{"compound": "monoclinic sulfur(VI) fluoride", "system": "hole trapped by its own lattice distortion", "method": "r2SCAN+rVV10", "self-trapping energy [eV]": 1.01, "Et − Ev [eV]": 3.20, "lattice deformation energy [eV]": 2.19, "hopping activation energy Ea [eV]": 0.14}
{"compound": "ordered Mg0.5Hg0.5O", "space_group": "R-3m, #166", "system": "self-trapped electron polaron", "method": "r2SCAN meta-GGA", "remark": "no self-trapped carrier was found", "self-trapping energy [eV]": 0.00}